Computed values

| Crystal | Space group | Theory | Result |
|---|---|---|---|
| rhombohedral UTm3K3S8 | R-3m | r2SCAN+rVV10 | formation energy -2.1 eV per atom |
| hexagonal Ac3RuO9B | P6_3 | r2SCAN | nearest neighbours (B–O) 1.38 Å; nearest neighbours (Ru–O) 1.88 Å; nearest neighbours (Ac–O) 2.49 Å |